compound & space group & method & reflectance (450 nm) [%] & reflectance (550 nm) [%] & reflectance (633 nm) [%] & reflectance (650 nm) [%] \\
\hline
Mn2Te2Se & R-3m & r²SCAN+rVV10 & 31 & 37 & 43 & 44 \\
CaAgZn$_2$Ga$_2$ & P-3m1 & DFT-r2SCAN & 56 & 62 & 64 & 64 \\